Computed values

r2SCAN predicts that LaCuAu3 intermetallic (Cmcm) has a unscreened plasma energy of free electrons of 4.30 eV, a least unscreened plasma energy over polarisations of 4.13 eV, a lowest plasmon of 10.15 eV, a plasmonic quality −ε1/ε2 at 633 nm of 0.32, a sunlight absorbed by an opaque piece of 38 % and a daylight through a 10 nm film of 34 %.
r2SCAN predicts that SrPd (Cmcm) has a unscreened plasma energy of free electrons of 2.14 eV, a least unscreened plasma energy over polarisations of 1.87 eV, a lowest plasmon of 6.37 eV, a plasmonic quality −ε1/ε2 at 633 nm of 0.10, a sunlight absorbed by an opaque piece of 49 % and a daylight through a 10 nm film of 39 %.
r2SCAN gives WRh5 intermetallic (Amm2) a unscreened plasma energy of free electrons of 5.46 eV, a least unscreened plasma energy over polarisations of 3.44 eV, a lowest plasmon of 9.99 eV, a plasmonic quality −ε1/ε2 at 633 nm of 0.25, a sunlight absorbed by an opaque piece of 28 % and a daylight through a 10 nm film of 9 %.
r2SCAN gives palladium tin germanide (Pd12Sn3Ge) (P4/mmm) a unscreened plasma energy of free electrons of 1.87 eV, a least unscreened plasma energy over polarisations of 1.80 eV, a plasmonic quality −ε1/ε2 at 633 nm of 0.29, a sunlight absorbed by an opaque piece of 35 %, a daylight through a 10 nm film of 14 % and a width of hyperbolic range of 0.00 eV.
r2SCAN gives RhZn2Al intermetallic (I-4m2) a unscreened plasma energy of free electrons of 5.22 eV, a least unscreened plasma energy over polarisations of 4.47 eV, a lowest plasmon of 16.06 eV, a sunlight absorbed by an opaque piece of 47 %, a daylight through a 10 nm film of 32 % and a width of hyperbolic range of 0.00 eV.
r2SCAN predicts that Ni6Zn5Si (Immm) has a unscreened plasma energy of free electrons of 5.43 eV, a least unscreened plasma energy over polarisations of 4.51 eV, a lowest plasmon of 15.80 eV, a plasmonic quality −ε1/ε2 at 633 nm of 0.57, a sunlight absorbed by an opaque piece of 37 % and a daylight through a 10 nm film of 37 %.
r2SCAN predicts that PtCu8Au2 intermetallic (Immm) has a unscreened plasma energy of free electrons of 6.37 eV, a least unscreened plasma energy over polarisations of 6.09 eV, a plasmonic quality −ε1/ε2 at 633 nm of 0.74, a sunlight absorbed by an opaque piece of 28 %, a daylight through a 10 nm film of 31 % and a width of hyperbolic range of 0.00 eV.
r2SCAN predicts that LaScAgIn (F-43m) has a unscreened plasma energy of free electrons of 2.43 eV, a lowest plasmon of 11.62 eV, a sunlight absorbed by an opaque piece of 47 %, a daylight through a 10 nm film of 34 % and a mean interband ε2 from 800 to 2500 nm of 36.
r2SCAN gives Ca2YZn4Ge4 (Immm) a unscreened plasma energy of free electrons of 3.58 eV, a least unscreened plasma energy over polarisations of 2.18 eV, a lowest plasmon of 14.16 eV, a sunlight absorbed by an opaque piece of 52 %, a daylight through a 10 nm film of 25 % and a width of hyperbolic range of 0.00 eV.
r2SCAN predicts that ScZr2Rh intermetallic (P4mm) has a unscreened plasma energy of free electrons of 3.75 eV, a least unscreened plasma energy over polarisations of 3.17 eV, a lowest plasmon of 12.53 eV, a plasmonic quality −ε1/ε2 at 633 nm of 0.20, a sunlight absorbed by an opaque piece of 40 % and a daylight through a 10 nm film of 24 %.
r2SCAN predicts that LaMg2Sn2 intermetallic (I4/mmm) has a unscreened plasma energy of free electrons of 4.31 eV, a least unscreened plasma energy over polarisations of 3.42 eV, a lowest plasmon of 12.42 eV, a plasmonic quality −ε1/ε2 at 633 nm of 0.01, a sunlight absorbed by an opaque piece of 45 % and a daylight through a 10 nm film of 27 %.
r2SCAN predicts that lanthanum rhodium phosphide (La4Rh7P6) (Im-3m) has a unscreened plasma energy of free electrons of 2.08 eV, a lowest plasmon of 16.19 eV, a plasmonic quality −ε1/ε2 at 633 nm of 0.11, a sunlight absorbed by an opaque piece of 49 %, a daylight through a 10 nm film of 34 % and a mean interband ε2 from 800 to 2500 nm of 35.
r2SCAN gives palladium tin selenide (Pd4SnSe8) (F-43m) a unscreened plasma energy of free electrons of 2.69 eV, a lowest plasmon of 17.88 eV, a sunlight absorbed by an opaque piece of 51 %, a daylight through a 10 nm film of 31 % and a mean interband ε2 from 800 to 2500 nm of 26.
r2SCAN gives CaMg3 intermetallic (Fm-3m) a unscreened plasma energy of free electrons of 5.05 eV, a lowest plasmon of 10.35 eV, a plasmonic quality −ε1/ε2 at 633 nm of 0.93, a sunlight absorbed by an opaque piece of 27 %, a daylight through a 10 nm film of 26 % and a mean interband ε2 from 800 to 2500 nm of 39.
r2SCAN+rVV10 gives SrRhBi2 intermetallic (Cmcm) a unscreened plasma energy of free electrons of 3.13 eV, a least unscreened plasma energy over polarisations of 2.19 eV, a lowest plasmon of 13.04 eV, a plasmonic quality −ε1/ε2 at 633 nm of 0.20, a sunlight absorbed by an opaque piece of 46 % and a daylight through a 10 nm film of 35 %.
r2SCAN gives Y3MgIr3Zn2 intermetallic (Amm2) a unscreened plasma energy of free electrons of 3.51 eV, a least unscreened plasma energy over polarisations of 3.29 eV, a lowest plasmon of 13.96 eV, a plasmonic quality −ε1/ε2 at 633 nm of 0.16, a sunlight absorbed by an opaque piece of 40 % and a daylight through a 10 nm film of 21 %.
r2SCAN gives BaAu2Zn2In intermetallic (P-3m1) a unscreened plasma energy of free electrons of 5.53 eV, a least unscreened plasma energy over polarisations of 1.36 eV, a lowest plasmon of 8.94 eV, a plasmonic quality −ε1/ε2 at 633 nm of 0.12, a sunlight absorbed by an opaque piece of 33 % and a daylight through a 10 nm film of 22 %.
r2SCAN predicts that Hf3Zn2 intermetallic (P4/mmm) has a unscreened plasma energy of free electrons of 2.76 eV, a least unscreened plasma energy over polarisations of 1.26 eV, a lowest plasmon of 16.28 eV, a sunlight absorbed by an opaque piece of 44 %, a daylight through a 10 nm film of 20 % and a width of hyperbolic range of 0.00 eV.
r2SCAN predicts that Sc4Ag intermetallic (I4/mmm) has a unscreened plasma energy of free electrons of 3.19 eV, a least unscreened plasma energy over polarisations of 2.54 eV, a lowest plasmon of 12.23 eV, a plasmonic quality −ε1/ε2 at 633 nm of 0.06, a sunlight absorbed by an opaque piece of 46 % and a daylight through a 10 nm film of 35 %.
r2SCAN predicts that palladium gallium arsenide (Pd6Ga2As) (P-62m) has a unscreened plasma energy of free electrons of 4.74 eV, a least unscreened plasma energy over polarisations of 4.33 eV, a lowest plasmon of 15.16 eV, a sunlight absorbed by an opaque piece of 42 %, a daylight through a 10 nm film of 20 % and a width of hyperbolic range of 0.00 eV.
r2SCAN predicts that Ca8Zn2Al intermetallic (Immm) has a unscreened plasma energy of free electrons of 2.86 eV, a least unscreened plasma energy over polarisations of 1.76 eV, a lowest plasmon of 10.16 eV, a plasmonic quality −ε1/ε2 at 633 nm of 1.0, a sunlight absorbed by an opaque piece of 37 % and a daylight through a 10 nm film of 47 %.
r2SCAN gives SrPd2Ag10 intermetallic (Fmmm) a unscreened plasma energy of free electrons of 5.40 eV, a least unscreened plasma energy over polarisations of 5.26 eV, a lowest plasmon of 7.07 eV, a plasmonic quality −ε1/ε2 at 633 nm of 1.4, a sunlight absorbed by an opaque piece of 26 % and a daylight through a 10 nm film of 44 %.
r2SCAN predicts that MoIr3 intermetallic (Pmmn) has a unscreened plasma energy of free electrons of 4.77 eV, a least unscreened plasma energy over polarisations of 4.63 eV, a sunlight absorbed by an opaque piece of 35 %, a daylight through a 10 nm film of 9 %, a width of hyperbolic range of 0.00 eV and a mean interband ε2 from 800 to 2500 nm of 51.
r2SCAN predicts that MgNi4Sn5 (C2/m) has a unscreened plasma energy of free electrons of 4.12 eV, a least unscreened plasma energy over polarisations of 3.78 eV, a lowest plasmon of 14.61 eV, a plasmonic quality −ε1/ε2 at 633 nm of 0.30, a sunlight absorbed by an opaque piece of 38 % and a daylight through a 10 nm film of 25 %.